Calculated properties

## MgBO₂F (Cmc2₁)
hybrid DFT (HSE06) results
computed least direct gap: 6.79 eV

## Ni4Pt3 (R3)
DFT (r2SCAN) results
magnetic moment: 0.64 μB/atom

## Hf2V (I4/mcm)
DFT (r2SCAN) results
volume: 20.3 Å³/atom

## Mn₂Al₃Si₂ (I4/mmm)
DFT (r2SCAN) results
shear modulus: 102 GPa
Young's modulus: 254 GPa

## InTaF8 (P-3)
r2SCAN+rVV10 results
density: 5.63 g/cm³
energy above competing phases: 2 meV/atom
cohesive energy: 5.03 eV/atom

## CrNiC (Pnma)
DFT (r2SCAN) results
volume: 9.4 Å³/atom

## Mg3VO4 (P2/c)
DFT (r2SCAN) results
density: 4.14 g/cm³
energy above competing phases: 10 meV/atom
cohesive energy: 5.43 eV/atom

## Mg2SnPBr3 (P21/m)
r2SCAN+rVV10 results
computed least direct gap: 2.23 eV

## LuAl₃O₆ (Iba2)
DFT (r2SCAN) results
density: 5.61 g/cm³
energy above competing phases: 102 meV/atom
cohesive energy: 6.59 eV/atom

## LiNi₂Fe₃O₄(BO₃)₂ (Pbam)
r2SCAN+U results
formation energy: -1.91 eV/atom

## Sr₂MgAlN₃ (C2/c)
DFT (r2SCAN) results
density: 4.22 g/cm³
energy above competing phases: 97 meV/atom
cohesive energy: 4.32 eV/atom

## SrAu₂S₂ (I4₁/amd)
DFT (r2SCAN) results
formation energy: -1.05 eV/atom

## Mg₄HfPd₁₅ (P4/mmm)
DFT (r2SCAN) results
magnetic moment: 0.00 μB/atom

## GeRu₂O₇ (C2/c)
r2SCAN+rVV10 results
computed least direct gap: 0.56 eV

## Cs₃TlI₄ (R3̄m)
r2SCAN+rVV10 results
bulk modulus: 13 GPa

## MgHfPt₂Sb₂ (I4̄2d)
r2SCAN+rVV10 results
density: 11.02 g/cm³
energy above competing phases: -86 meV/atom
cohesive energy: 5.33 eV/atom

## Dy₂ScGe₂ (P4/mbm), compare: mixture
RPBE results
remark: 4f moments left out
largest moment on an atom in RPBE: 0.00 μB

## Fe₂ZnGa (P4/mmm)
DFT (r2SCAN) results
shear modulus: 43 GPa
Young's modulus: 118 GPa

## RuIrTaSe6 (Pmn21)
r2SCAN+rVV10 results
energy above competing phases: 52 meV/atom

## Co₂Ni₆Cu₂H₅ (P3̄m1)
DFT (r2SCAN) results
density: 8.47 g/cm³
cohesive energy: 3.76 eV/atom
states at Fermi level: 0.49 per eV per atom

## K8Pb2O7(O2) (P1), (10-1) surface
DFT (r2SCAN) results
surface energy: 0.36 J/m2

## ZrNb3Cr2Mn6 (Cm), (111) surface
DFT (r2SCAN) results
surface energy: 2.35 J/m2

## ZnGe₂MoO₈ (P2)
DFT (r2SCAN) results
formation energy: -1.82 eV/atom

## Ca₂MnCuZn₂Si₂ (Pmmn)
DFT (r2SCAN) results
volume: 18.8 Å³/atom

## NbVSe₄ (P6̄m2), double counting: fixed, bands: pbesol, kelvin: 600
PBEsol+DMFT at 600 K with a fixed double counting, paramagnetic results
paramagnet's gap by DMFT: 0.0 eV
mass enhancement by DMFT: 1.48
electronic heat capacity coefficient γ by DMFT, per formula unit: 24.3 mJ/(mol K²)
paramagnet's largest lasting local moment along one axis by DMFT: 0.67 μB
largest instantaneous local moment along one axis by DMFT: 1.90 μB

## BaTa₅Ni₃ (R3̄m)
DFT (r2SCAN) results
remark: the magnetic order is undecided
magnetic moment: 0.08 μB/atom

## Sr₂TiReO₆ (I4/m)
DFT (r2SCAN) results
volume: 12.2 Å³/atom

## KBaFeRu₃As₄ (Pmm2)
DFT (r2SCAN) results
volume: 21.4 Å³/atom

## MnFe₂F₉ (C2/c)
r2SCAN+U results
largest altermagnetic splitting: 0.17 eV
mean altermagnetic splitting: 0.054 eV
lead of the best altermagnetic order over the best other: 17.4 meV per magnetic atom

## Ga2SiN3 (P31m)
DFT (r2SCAN) results
magnetic moment: 0.00 μB/atom

## Cm₆NiSi₂ (P6̄2m)
DFT (r2SCAN) results
bulk modulus: 61 GPa

## FeIr₂Be (Fm3̄m), (210) surface
DFT (r2SCAN) results
work function: 4.57 eV